Crystal & System & Method & Remark & Molecular adsorption energy, E(surface + molecule) − E(surface) − E(molecule) [eV] \\
\hline
a-SiO$_{2}$ slab with 4.1 surface OH per nm² & trimethylaluminium adsorbed on a full inhibitor layer of (dimethylamino)trimethylsilane (bound by SiMe3(NMe2) + H* → SiC3H9* + C2H7N; 2.8 per nm²), less one molecule per cell,, in-plane cell area 1.45 nm² & optB88-vdW//r2SCAN+rVV10 & not checked against measurements; one patch of a glass that a learned potential made; the slab has a lower form & -0.99 \\